Calculated properties

- Cs2HfCl4Br2 (space group I4/mmm): AM05 (remark: doubtful: it includes the strain energy of another functional's geometry) ΔHf -1.91 eV per atom
- BaSrIn2 (space group P4/mmm): PBEsol average volume per atom 34.2 A^3/atom
- AgCs₅O₂Te (space group P4/mmm): MACE-MPA-0 (machine-learned potential) stiffness matrix element C44 5.58 GPa, Poisson's ratio (Hill) 0.316, longitudinal wave velocity of the polycrystalline aggregate 2.601 km/s, polycrystalline transverse sound velocity 1.350 km/s, elastic-constant Debye temperature TD 131.3 K
- AlIn₂ (space group C2/m): SOGGA11 mean density of states in a window of roughly ±0.2 eV centred on EF 0.464 states/eV per atom
- N (space group P6₃/mmc), +4.5% uniaxial strain along [11-20]: r²SCAN+D3(BJ) energy relative to the unstrained structure -0.251 meV per atom, stress along the uniaxial loading direction (positive for tension) 0.159 GPa
- YPt6Sb (space group P4/mmm): MACE-MPA-0 (machine-learned potential) average volume per atom 17.3 A^3/atom
- GeHfMn₂N₄ (space group Cm): SevenNet-0 (machine-learned potential) (remark: not the ground state) ΔHf -0.27 eV per atom
- GaIn₂N₄Sc (space group C2/m): DD-RSH-CAM theoretical band gap 1.96 eV